Computed values

According to GGA-PBEsol, the In_Mg defect in orthorhombic ordered Mg0.5Zn0.5O [No. 26] (1/8 substitution) has a unit-cell parameter a of 3.296 Å, a lattice parameter b of 5.655 Å, a unit-cell parameter c of 5.225 Å, an average nearest-neighbor distance at the 4-coordinate dopant site of 2.106 Å and a lattice volume change on a per-atom basis of 2.712 %.